Calculations on ordered Te-for-N substitution (1 per 8 N sites) in aluminum nitride in P6_3mc, No. 186 (wurtzite-type, uncharged Al8N7Te cell in space group P3m1, [0001] tensile loading with all other stresses relaxed to zero) with r²SCAN (remark: not checked against measurements; the structure may change to another form before the highest stress; earlier instabilities weren't tested) yield an engineering tensile strain at the peak stress of 19.6 % and a change in the ideal tensile strength from the pure host's of -42.1 %.
Calculations on zinc sulphide in F-43m, No. 216 (under [111] uniaxial tensile stress) with r²SCAN (remark: not checked against measurements) yield an engineering tensile strain at the peak stress of 13.8 %.
With r²SCAN, we obtain for tantalum disilicide in P6_222, No. 180 (C40 phase, under uniaxial tensile stress along [10-10]) (remark: not checked against measurements) an engineering tensile strain at the peak stress of 15 %.
Calculations on trimolybdenum silicide in Pm-3n, No. 223 (Cr3Si-type crystal, [111] tensile test, cell otherwise free to relax) with r²SCAN (remark: not checked against measurements) yield an engineering tensile strain at the peak stress of 20 %.
Calculations on AlP in F-43m (in tension along [110], other stresses relaxed) with r²SCAN (remark: not checked against measurements) yield an engineering tensile strain at the peak stress of 27.5 %.
Calculations on germanium(IV) nitride in P6_3/m, No. 176 (isostructural with β-Si3N4, [0001] tensile strain under uniaxial stress conditions) with r²SCAN (remark: not checked against measurements) yield an engineering tensile strain at the peak stress of 22.5 %.
With GGA-PBEsol, we obtain for zirconium trialuminide in I4/mmm, No. 139 (D0_23, relaxed tension along [110]) (remark: not checked against measurements) an engineering tensile strain at the peak stress of 17.5 %.
Calculations on iron in Im-3m, No. 229 (under [110] uniaxial tensile stress) with RPBE (remark: not checked against measurements; functionals differ widely for this metal; in PBEsol an instability sets in before the peak) yield an engineering tensile strain at the peak stress of 32.5 %.
Calculations on CdS in P63mc (wurtzite structure, in tension along [0001], other stresses relaxed) with GGA-PBEsol (remark: not checked against measurements) yield an engineering tensile strain at the peak stress of 17.5 %.
With r²SCAN, we obtain for nickel trialuminide in Pnma, No. 62 (cementite structure with lattice parameters c < a < b, uniaxial tensile stress in the [100] direction, transverse stresses relaxed) (remark: not checked against measurements) an engineering tensile strain at the peak stress of 12.5 %.
Calculations on hafnium disulphide in P-3m1, No. 164 (1T, tension along [0001], other stresses relaxed) with rev-vdW-DF2 (remark: not checked against measurements) yield an engineering tensile strain at the peak stress of 12.5 %.
Calculations on copper dialuminide in I4/mcm, No. 140 (C16 phase, under uniaxial tensile stress along [100]) with RPBE (remark: not checked against measurements) yield an engineering tensile strain at the peak stress of 11.2 %.